CdI2-type HfSe2 by rVV10 → atomic volume 25.8 Å3/atom
MgP3 (R-3m), same cell size and shape as AlP3 by HSE06 → theoretical band gap 0.00 eV
Ti3Cu2 (I4/mmm), P = 8 GPa by HSE03 → DOS near E_F (about ±0.2 eV) 0.809 states/eV per atom
Zn3SeTe2 (P-4m2) by r2SCAN → lowest Γ-point phonon frequency excluding acoustic modes (imaginary reported as negative) 40.38 1/cm, average κ_L at 300 K 10.80 W/m-K, lattice contribution to the thermal conductivity normal to the c axis at 300 K 11.72 W/m-K, c-axis phonon thermal conductivity κ_ph at T = 300 K 8.941 W/m-K, mean phonon thermal conductivity κ_ph at 300 K, excluding phonon-isotope scattering 11.18 W/m-K